Computed values

Q: What does DFT-r2SCAN give for TeO3 in R-3c (-1% biaxial strain in the (0001) plane)?
A: The lowest optical phonon at the zone centre (negative if imaginary) is 228.1 cm⁻¹, the mean lattice thermal conductivity at 300 K is 63.69 W/(m K), the lattice thermal conductivity across the c axis at 300 K is 53.67 W/(m K), the lattice thermal conductivity along the c axis at 300 K is 83.71 W/(m K) and the mean lattice thermal conductivity at 300 K with a single isotope of each element is 66.24 W/(m K).

Q: What does optB88-vdW give for SrAg$_2$Te$_2$ in P$\bar{3}$m1, trigonal?
A: The lowest optical phonon at the zone centre (negative if imaginary) is 36.77 cm⁻¹.

Task: estimate the DFT-PBEsol result for TiTaP in Pmmn.
Answer: lowest optical phonon at the zone centre (negative if imaginary) 127.0 cm⁻¹

Task: estimate the r2SCAN+D3(BJ) result for ordered Hf$_{0.2}$Ti$_{0.8}$S$_{0.8}$Se$_{1.2}$ in P3m1, trigonal (-1.2% uniaxial strain along [1-100]).
Answer: lowest optical phonon at the zone centre (negative if imaginary) 15.25 cm⁻¹

Task: estimate the BEEF-vdW result for Cd2ScPd2 in C2/m.
Answer: lowest optical phonon at the zone centre (negative if imaginary) 72.21 cm⁻¹

Q: What does rVV10 give for LiScBr$_4$ in P2/m, monoclinic?
A: The lowest optical phonon at the zone centre (negative if imaginary) is 65.78 cm⁻¹.

Task: estimate the EAM (force field) result for ZrPtCuAl in F$\bar{4}$3m, cubic.
Answer: lowest optical phonon at the zone centre (negative if imaginary) 121.7 cm⁻¹

Q: What does DFT-r2SCAN give for GeS$_2$ (germanium disulfide) in P4$_1$2$_1$2, tetragonal?
A: The lowest optical phonon at the zone centre (negative if imaginary) is 47.75 cm⁻¹, the mean electronic relative permittivity is 5.629, the long-wavelength refractive index (mean over directions) is 2.373 and the birefringence (extraordinary less ordinary index) is -0.050.
As measured, GeS2 (amorphous) has a refractive index of 2.2 (at 589 nm).

Task: estimate the SevenNet-l3i5 (machine-learned potential) result for Ge4Se2STe in Cmmm.
Answer: lowest optical phonon at the zone centre (negative if imaginary) -99.93 cm⁻¹

Task: estimate the DFT (LDA) result for In3AlAs2Sb2 in P3m1.
Answer: lowest optical phonon at the zone centre (negative if imaginary) 27.38 cm⁻¹

Q: What does PET-MAD-S 1.6 (machine-learned potential) give for Ti3Mo3AgAl in R3?
A: The lowest optical phonon at the zone centre (negative if imaginary) is 116.1 cm⁻¹.

Q: What does MACE-MPA-0 (machine-learned potential) give for A15 vanadium-gallium?
A: The lowest optical phonon at the zone centre (negative if imaginary) is -69.07 cm⁻¹.

Task: estimate the GFN1-xTB (tight binding) result for Sn2Ge5Si in P3m1 (-3% uniaxial strain along [0001]).
Answer: lowest optical phonon at the zone centre (negative if imaginary) 23.95 cm⁻¹

Q: What does DFT-r2SCAN give for WAlO$_4$ in C2/m, monoclinic (-1% biaxial strain in the (010) plane)?
A: The lowest optical phonon at the zone centre (negative if imaginary) is 149.5 cm⁻¹.

Task: estimate the DFT-r2SCAN result for Zr2Fe in Cmcm (remark: doubtful).
Answer: lowest optical phonon at the zone centre (negative if imaginary) 85.45 cm⁻¹

Task: estimate the SevenNet-l3i5 (machine-learned potential) result for LaBiO$_4$ in C2/c, monoclinic.
Answer: lowest optical phonon at the zone centre (negative if imaginary) 85.30 cm⁻¹